W(110) (clean surface), MoOCl4 adsorbed on a full inhibitor layer of ethanol (bound by EtOH → C2H5O* + ½ H2; 6.7 per nm²), 1.48 nm² cell, gas at 10 Pa by transition-state theory on r2SCAN+rVV10 (remark: not checked against measurements; each molecule is taken to wait as the bound ion; the adsorbed precursor is ionized, so this holds only at about one per cell; with estimated vibrations) → base-10 logarithm of the equilibrium fractional coverage of the intact adsorbate at 400 °C, without reactions 0.0
non-crystalline Si<sub>3</sub>N<sub>4</sub> with 4.3 surface NH<sub>2</sub> and 4.3 surface NH per square nanometer, bis(acetylacetonato)dioxomolybdenum adsorbed, 2.33 nm² cell, gas at 10 Pa by transition-state theory on rev-vdW-DF2//r2SCAN+rVV10 (remark: not checked against measurements; one patch of a glass that a learned potential made; the slab has a lower form) → base-10 logarithm of the equilibrium fractional coverage of the intact adsorbate at 250 °C, without reactions -6.6
4H-SiC(0001):H (one Si–H bond per topmost Si), bis(ethylcyclopentadienyl)ruthenium adsorbed, 0.98 nm² cell, gas at 10 Pa by transition-state theory on HSE06-D3(BJ)//r2SCAN+rVV10 (remark: not checked against measurements; crowded by its periodic images; on the hexagonally stacked one of this polytype's two terraces) → base-10 logarithm of the equilibrium fractional coverage of the intact adsorbate at 250 °C, without reactions -5.7
Mo(110) (clean surface), diethylzinc adsorbed on a full inhibitor layer of (dimethylamino)trimethylsilane (bound by SiMe3(NMe2) → SiC5H14N* + ½ H2; 2.0 per nm²), 1.54 nm² cell, gas at 10 Pa by transition-state theory on r2SCAN+rVV10 (remark: not checked against measurements; the adsorbed precursor has a lower state, perhaps behind a barrier; the inhibitors move aside, over an unknown barrier; with estimated vibrations) → base-10 logarithm of the equilibrium fractional coverage of the intact adsorbate at 250 °C, without reactions -1.3
Ru(0001) (clean surface), HfCl4 adsorbed on a full inhibitor layer of hexanethiol (bound by HexSH → C6H13S* + ½ H2; 5.7 per nm²), 1.57 nm² cell, gas at 10 Pa by transition-state theory on r2SCAN+rVV10 (remark: not checked against measurements; with estimated vibrations) → base-10 logarithm of the equilibrium fractional coverage of the intact adsorbate at 250 °C, without reactions -10.7
amorphous SiO<sub>2</sub> with 4.1 OH/nm², tetrakis(dimethylamido)hafnium adsorbed on a full inhibitor layer of pivalic acid (bound by tBuCOOH + OH* → C5H9O2* + H2O; 2.8 per nm²), less one molecule per cell,, 1.45 nm² cell, gas at 10 Pa by transition-state theory on r2SCAN+rVV10 (remark: not checked against measurements; one patch of a glass that a learned potential made; the slab has a lower form; with estimated vibrations) → base-10 logarithm of the equilibrium fractional coverage of the intact adsorbate at 250 °C, without reactions -7.0
Cu(111) (clean surface), RuO4 adsorbed on a full inhibitor layer of 1,3-dimethylimidazol-2-ylidene (bound by IMe → C5H7N2* + ½ H2; 3.4 per nm²), 1.48 nm² cell, gas at 10 Pa by transition-state theory on r2SCAN+rVV10 (remark: not checked against measurements; the inhibitors move aside, over an unknown barrier; with estimated vibrations) → base-10 logarithm of the equilibrium fractional coverage of the intact adsorbate at 250 °C, without reactions 0.0
amorphous HfO2 with 6.7 OH per nm², tetrakis(ethylmethylamido)hafnium adsorbed on a full inhibitor layer of aniline (bound by aniline + OH* → C6H6N* + H2O; 4.2 per nm²), 1.19 nm² cell, gas at 10 Pa by transition-state theory on HSE06-D3(BJ)//r2SCAN+rVV10 (remark: not checked against measurements; crowded by its periodic images; one patch of a glass that a learned potential made; with estimated vibrations) → base-10 logarithm of the equilibrium fractional coverage of the intact adsorbate at 250 °C, without reactions -8.9
Si(110) surface with each topmost Si atom capped by one hydrogen atom, BCl3 adsorbed, 1.25 nm² cell, gas at 10 Pa by transition-state theory on rev-vdW-DF2//r2SCAN+rVV10 (remark: not checked against measurements) → base-10 logarithm of the equilibrium fractional coverage of the intact adsorbate at 250 °C, without reactions -9.3
amorphous Al<sub>2</sub>O<sub>3</sub> with 7.2 OH/nm², MoOF4 adsorbed on a full inhibitor layer of acetic acid (bound by AcOH + OH* → C2H3O2* + H2O; 5.4 per nm²), less one molecule per cell,, 1.11 nm² cell, gas at 10 Pa by transition-state theory on rev-vdW-DF2//r2SCAN+rVV10 (remark: not checked against measurements; a better pose may have been missed; one patch of a glass that a learned potential made; the reference layer relaxed to a lower form; the slab has a lower form; with estimated vibrations) → base-10 logarithm of the equilibrium fractional coverage of the intact adsorbate at 400 °C, without reactions -7.6
bare TiN(100), MoCl5 adsorbed on a full inhibitor layer of benzotriazole (bound by benzotriazole → C6H4N3* + ½ H2; 5.0 per nm²), less one molecule per cell,, 1.78 nm² cell, gas at 10 Pa by transition-state theory on optB88-vdW//r2SCAN+rVV10 (remark: not checked against measurements; it binds more strongly between the inhibitors; its electronic state is in doubt; the adsorbed precursor is ionized, so this holds only at about one per cell; with estimated vibrations) → base-10 logarithm of the equilibrium fractional coverage of the intact adsorbate at 400 °C, without reactions -5.4
Co(0001) (clean surface), MoCl5 adsorbed on a full inhibitor layer of 3-hexyne (bound by hexyne → C6H9* + ½ H2; 3.4 per nm²), 1.47 nm² cell, gas at 10 Pa by transition-state theory on rev-vdW-DF2//r2SCAN+rVV10 (remark: not checked against measurements; each molecule is taken to wait as the bound ion; the adsorbed precursor is ionized, so this holds only at about one per cell; with estimated vibrations) → base-10 logarithm of the equilibrium fractional coverage of the intact adsorbate at 400 °C, without reactions -3.6
non-crystalline RuO<sub>2</sub> skin on Ru(0001) carrying 3.8 OH groups per nm² (native oxide of ruthenium, modelled), MoCl5 adsorbed on a full inhibitor layer of (dimethylamino)trimethylsilane (bound by SiMe3(NMe2) + H* → SiC3H9* + C2H7N; 2.5 per nm²), less one molecule per cell,, 1.57 nm² cell, gas at 10 Pa by transition-state theory on optB88-vdW//r2SCAN+rVV10 (remark: not checked against measurements; its electronic state is in doubt; one patch of a glass that a learned potential made; with estimated vibrations) → base-10 logarithm of the equilibrium fractional coverage of the intact adsorbate at 400 °C, without reactions -2.2
amorphous TiO<sub>2</sub> with 4.1 OH/nm², H2O adsorbed on a full inhibitor layer of bis(dimethylamino)dimethylsilane (bound by SiMe2(NMe2)2 + H* → SiC4H12N* + C2H7N; 2.0 per nm²), 1.46 nm² cell, gas at 10 Pa by transition-state theory on HSE06-D3(BJ)//r2SCAN+rVV10 (remark: r2SCAN+rVV10 missed its lab check on layers' densities and losses; one patch of a glass that a learned potential made) → base-10 logarithm of the equilibrium fractional coverage of the intact adsorbate at 250 °C, without reactions -6.7
amorphous Ta<sub>2</sub>O<sub>5</sub> with 4.7 OH/nm², tetrakis(dimethylamido)hafnium adsorbed on a full inhibitor layer of butylphosphonic acid (bound by BuPO3H2 + OH* → PC4H10O3* + H2O; 4.7 per nm²), less one molecule per cell,, 1.27 nm² cell, gas at 10 Pa by transition-state theory on rev-vdW-DF2//r2SCAN+rVV10 (remark: not checked against measurements; one patch of a glass that a learned potential made; the reference layer relaxed to a lower form; the slab has a lower form; with estimated vibrations) → base-10 logarithm of the equilibrium fractional coverage of the intact adsorbate at 250 °C, without reactions -9.2